r2SCAN meta-GGA predicts that the antifluorite Mg$_{2}$Si(110) surface (9.0-Å-thick slab) has a surface energy of 0.89 J/m². DFT (PBE) gives the AlCu$_{2}$GaO$_{4}$(11-20) surface in P-3m1 (5.9-Å-thick slab) a surface energy of 0.94 J/m². RPBE gives the C$_{2}$NbTa(11-20) surface in P-6m2 (9.2-Å-thick slab) (remark: doubtful: it includes the strain energy of another functional's geometry) a surface energy of 2.06 J/m². DFT (PBEsol) gives the (010) surface of NiSi in Pmmn (8.2 Å film) a surface energy of 1.91 J/m². MACE-MPA-0 (machine-learned potential) predicts that the O$_{4}$VW(100) surface in Cmmm (10.0-Å-thick slab) has a surface energy of 1.29 J/m². DFT-LDA gives the O$_{4}$PbRu(100) surface in P-42$_{1}$m (4.7-Å-thick slab) (remark: doubtful: it includes the strain energy of another functional's geometry) a surface energy of 0.75 J/m². DFT (PBE) gives the AlGaN$_{2}$(11-20) surface in P3m1 (6.3-Å-thick slab) (remark: doubtful: it includes the strain energy of another functional's geometry) a surface energy of 2.00 J/m². DFT (PBEsol) predicts that the O$_{2}$Ti(001) surface in Pnma (9.0-Å-thick slab) has a surface energy of 0.79 J/m². Measurements on O2Ti (rutile, P42/mnm) find a mean surface energy of 2.2 J/m² (calorimetry). DFT (PBEsol) gives the (110) surface of IrNi2Cu in Pmmm (6.3 Å film) a surface energy of 2.22 J/m². MACE-MPA-0 (machine-learned potential) predicts that the CdSnTe$_{2}$(11-20) surface in R-3m (4.5-Å-thick slab) has a surface energy of 0.09 J/m². DFT (PBE) predicts that the CoNiPt(100) surface in P4/nmm (3.9-Å-thick slab) (remark: doubtful: it includes the strain energy of another functional's geometry) has a surface energy of 2.31 J/m². DFT-LDA gives the (001) surface of TiSe in Pnma (9.4 Å film) (remark: doubtful: it includes the strain energy of another functional's geometry) a surface energy of 1.42 J/m². DFT (PBE) predicts that Pb3 S1 Se1 Te1(100) in #107 (film 8.7 angstroms in thickness) (remark: doubtful: it includes the strain energy of another functional's geometry) has a surface energy of 0.14 J/m². MACE-MPA-0 (machine-learned potential) gives the LuNbO$_{4}$(001) surface in P2$_{1}$ (5.3-Å-thick slab) a surface energy of 2.06 J/m². DFT-LDA predicts that the (111) surface of Ru in Fm-3m (13.0 Å film) has a surface energy of 2.92 J/m². MS2 gives the (11-20) surface of SrGa2H2 in P-3m1 (6.7 Å film) (remark: doubtful: it includes the strain energy of another functional's geometry) a surface energy of 1.06 J/m².